Computed values

Q: What does r2SCAN give for Y2IrGa (P2_1/m, #11)?
A: The electron-phonon resistivity at 300 K is 71.0 μΩ-cm.

Task: estimate the r2SCAN result for Ho3Ni6In2 (Im-3m, #229).
Answer: electron-phonon resistivity at 300 K 89.0 μΩ-cm

Task: estimate the PBEsol result for Pd5BiSe2 (I4/mmm, #139).
Answer: electron-phonon resistivity at 300 K 48.5 μΩ-cm

Task: estimate the r2SCAN result for Y2Zr3Si4 (P2_1/c, #14).
Answer: electron-phonon resistivity at 300 K 77.7 μΩ-cm